TaNbAuZn in Cmm2, orthorhombic was studied in r2SCAN, where its magnitude of the Nb quadrupole coupling constant equals 31.7 MHz, its highest ν_NQR(Nb) equals 5.19 MHz, its V_zz at the Zn nucleus equals -3.14 ×10²¹ V/m², its quadrupole asymmetry parameter for zinc equals 0.48, its magnitude of the Zn quadrupole coupling constant equals 9.25 MHz and its highest ν_NQR(Zn) equals 2.66 MHz.
PdPt6Cu in P4/mmm, tetragonal was studied in r2SCAN, where its lightness (L*) equals 89, its CIE a* equals 0.00, its CIELAB b* equals 4 and its C* (CIELAB color) equals 4.
Ti2CrAl in P4/mmm, tetragonal was studied in r2SCAN, where its largest magnetic moment from the spin density integrated over an atomic sphere equals 1.10 μ_B.
LaErPdTe3 in P21/m, monoclinic was studied in r2SCAN+rVV10, where its ΔE_f equals -1.51 eV per atom.
Within r2SCAN, U3Np2PuN6 in C2/m, monoclinic is found to have a plasma frequency of 1.66 eV, a square root of the mean-square Fermi velocity of 1.77 ×10⁵ m/s, a ρ·λ of 34.7 ×10⁻¹⁶ Ω m², a smallest intraband plasma frequency of 1.41 eV, an ω_p,max of 1.90 eV and a ρλ along the most favorable axis of 28.6 ×10⁻¹⁶ Ω m².
Ag3TiS4 in P-43m, cubic was studied in r2SCAN+rVV10, where its mean atomic volume equals 26.6 Å³ per atom.
Within r2SCAN, CuMgScSe3 in P21/m is found to have a Bader volume averaged over Cu sites of 13.0 Å3, a Bader volume averaged over Mg sites of 6.6 Å3, a Bader volume averaged over Sc sites of 10.7 Å3 and a Bader volume averaged over Se sites of 30.7 Å3.
Rb2NiAs2 in Cmcm was studied in r2SCAN+rVV10 shifted to the HSE06 gap, where its static refractive index n(0) equals 2.63, its electronic contribution to the dielectric constant equals 6.93, its n at 589 nm equals 3.41, its birefringence in the long-wavelength limit equals 0.242, its birefringence Δn at 589 nm equals 0.589 and its direct absorption onset at α = 1 μm⁻¹ equals 1.97 eV.
Sr2TaO3N in Cmcm, orthorhombic was studied in HSE06, where its calculated E_g^dir equals 2.00 eV, its calculated band gap with SOC equals 2.00 eV and its calculated lowest direct bandgap including spin-orbit interaction equals 2.00 eV.
Fr3LaBi2O6 in P-3m1, trigonal was studied in r2SCAN+rVV10, where its in-plane electron effective mass m*_ab equals 1.6 mₑ and its electron effective mass along c equals 6.3 mₑ.
SrZn2WN4 in I-42m, tetragonal was studied in r2SCAN, where its energy separation between the two highest valence bands equals 0.12 eV.
Within r2SCAN+rVV10, Tl2DyHoSe4 in P2/m, monoclinic is found to have a ΔE_f of -1.61 eV per atom.
RbInO in C2/m was studied in r2SCAN+rVV10 shifted to the HSE06 gap, where its calculated absorption onset energy minus bandgap equals 0.67 eV, its direct absorption onset at α = 10 μm⁻¹ equals 2.38 eV, its direct-transition absorption coefficient α(589 nm) equals 3.5 per μm and its η_max of an ideal 0.5 μm thick solar cell (direct transitions only) equals 14.5 %.
The 99Ru Mössbauer effect in Ta3RuRh2 in Imma, orthorhombic was studied in r2SCAN, where its ruthenium isomer shift referenced to metallic ruthenium equals 0.07 mm/s, its Ru quadrupole coupling constant equals 0.03 mm/s, its V_zz at the Ru nucleus equals 0.33 ×10²¹ V/m² and its quadrupole asymmetry parameter for ruthenium equals 0.97.
SrAg3Al in Cmcm, orthorhombic was studied in r2SCAN, where its hyperbolic window width equals 0.00 eV and its average interband ε₂ between 800 and 2500 nm equals 47.
Within r2SCAN, InBF4 in Pnma is found to have a bulk modulus K of 19 GPa.